Simulation summary

LDA (VWN) run on tetragonal AgLa₂ (P4/mmm) finished: D(E) averaged from about 0.2 eV below to about 0.2 eV above E_F = 1.422 states/eV per atom
DFT (PBEsol) run on hexagonal AgCu₆Si (P-6m2) finished: D(E) averaged from about 0.2 eV below to about 0.2 eV above E_F = 0.301 states/eV per atom, arithmetic mean of the Voigt and Reuss shear moduli = 49.71 GPa, Young's modulus (Voigt–Reuss–Hill average) = 135.2 GPa, single-crystal elastic constant C11 = 236.3 GPa, single-crystal elastic constant C12 = 139.4 GPa, single-crystal elastic constant C13 = 109.0 GPa
DFT (PBEsol) run on hexagonal titanium arsenide (P-6m2), -1% biaxial strain in the (0001) plane finished: D(E) averaged from about 0.2 eV below to about 0.2 eV above E_F = 0.747 states/eV per atom, mean Fermi velocity ⟨v_F⟩ = 2.640 10⁵ m/s, spin polarization around the Fermi energy = -19.73 %, maximum local spin moment = 0.509 Bohr magnetons, E_strained − E_unstrained = 1.837 meV per atom, average of the two in-plane principal stresses (tension taken as positive) = -1.618 GPa
DFT (PBEsol) run on cubic Na₂Rh (Fm-3m), at 3 GPa finished: D(E) averaged from about 0.2 eV below to about 0.2 eV above E_F = 1.622 states/eV per atom, mean Fermi velocity ⟨v_F⟩ = 1.502 10⁵ m/s, maximum local spin moment = 0.000 Bohr magnetons, spin polarization around the Fermi energy = -40.64 %